Calculated properties

r²SCAN run on Ba6Ga5N (R-3c), neutral N-on-Ga antisite (4-fold site), 24-atom cell finished: electronic DOS in a window of about ±0.4 eV centered on the Fermi energy = 0.531 states/eV per atom
MGGAC run on Ni₂BeSi (#123) finished: electronic DOS in a window of about ±0.4 eV centered on the Fermi energy = 0.426 states/eV per atom
r²SCAN run on SbTe (#164), Fe dopant on a Sb site (Fe_Sb) (site 2 of 3), 1/24 substitution (remark: doubtful: it includes the strain energy of another functional's geometry) finished: energy of substitution = 0.52 eV
SevenNet-0+D3(BJ) (machine-learned potential) run on LiBa2AgP2 (P-6m2) finished: formation enthalpy = -0.87 eV atom⁻¹
HSE06 run on CuLiNaF₆(11-20) slab (#149), 7.5 Å slab finished: ionization potential = 9.02 eV
BLYP run on InAg₆Ba₂(10-11) slab (#164), 8.2 Å slab finished: work function φ = 2.59 eV
HSE06 run on Cu₄Pt₇ (#2), neutral vacant Cu site (Va_Cu) (site 1 of 2), 33-atom supercell, Cu-rich conditions (remark: doubtful: it includes the strain energy of another functional's geometry) finished: defect formation energy = 1.44 eV
r²SCAN run on Ge13Si3 (R3m), Bi substituting for Ge (site 9 of 13), 1 in 39 finished: length of lattice vector a = 4.012 angstrom, cell parameter along the c axis = 78.32 angstrom, average of the 4 shortest interatomic distances from the doping site = 2.709 angstrom, relative change in volume per atom = 2.241 %
HLE16 run on Ba2H3I (P-3m1), (11-20) surface, 11.1 Å film finished: ionization potential = 4.65 eV
PET-OMat-S (machine-learned potential) run on AlGaTi (#141), Zr dopant on a Ti site (Zr_Ti), 1/8 substitution finished: energy of substitution = -0.12 eV
SOGGA run on V₃SrO₈(110) slab (#12), 14.0 Å slab finished: electron affinity = 4.61 eV
r2SCAN+D3(BJ) run on ZnCdMgSe₃(010) slab (#44), 4.2 Å slab finished: ionization potential = 6.14 eV
GGA-PBEsol run on Ga₂Au₅Ge₂ (#12) finished: formation enthalpy = -0.07 eV atom⁻¹
MS1 run on alpha2-AlTi₃(10-11) slab, 16.8 Å slab (remark: doubtful: it includes the strain energy of another functional's geometry) finished: γ_surf = 2.21 J/m2
MACE-MPA-0 (machine-learned potential) run on RuTa₈ (#139) finished: formation enthalpy = -0.14 eV atom⁻¹
optPBE-vdW run on AlIrLa(010) slab (#62), 6.4 Å slab (remark: doubtful: it includes the strain energy of another functional's geometry) finished: γ_surf = 1.28 J/m2
r²SCAN run on RuMoV (#129), Fe dopant on a vanadium site (Fe_V), 1/8 substitution finished: electronic DOS in a window of about ±0.4 eV centered on the Fermi energy = 0.720 states/eV per atom, degree of spin polarisation around EF = 6.33 %, total magnetic moment per cell = 3.745 Bohr magnetons, largest local magnetic moment (spin contribution) = 3.024 Bohr magnetons
OFR2 run on Rh₅Hf₄Sc (#123) finished: electronic DOS in a window of about ±0.2 eV centered on the Fermi energy = 0.860 states/eV per atom
LDA run on Ge-III, Re on a lattice site (Re_Ge) (site 1 of 2), 1/48 substitution (remark: doubtful: it includes the strain energy of another functional's geometry) finished: energy of substitution = 3.40 eV
HSE06 run on Zr4NbZn5 (P4/mmm), (110) surface, 7.1 Å film (remark: doubtful: it includes the strain energy of another functional's geometry) finished: γ_surf = 1.83 J/m2
r2SCAN+D3(BJ) run on Ga8Se3S5 (P1), neutral S-on-Se antisite (site 1 of 3), 32-atom cell, from the pure elements finished: defect formation energy = -0.37 eV
r²SCAN run on Pd₄MnTi₃(110) slab (#123), 10.9 Å slab (remark: doubtful) finished: γ_surf = 1.64 J/m2
r²SCAN run on Ga₂Co (#11), Cd dopant on a Ga site (Cd_Ga) (11-fold site), 1/24 substitution finished: electronic DOS in a window of about ±0.4 eV centered on the Fermi energy = 0.401 states/eV per atom
SOGGA run on Co3Ga2Al2 (R-3m), (0001) surface, 12.8 Å film finished: electronic DOS in a window of about ±0.2 eV centered on the Fermi energy = 0.730 states/eV per atom